Calculated properties

perovskite superlattice with SrTiO₃ and SrHfO₃ layered parallel to the (111) plane, repeating sequence of 2 then 2 cation planes, unstressed cell by r2SCAN+rVV10 (remark: not checked against measurements) → E − 0.5 E(perovskite SrTiO₃) − 0.5 E(perovskite SrHfO₃) 79.3 meV per formula unit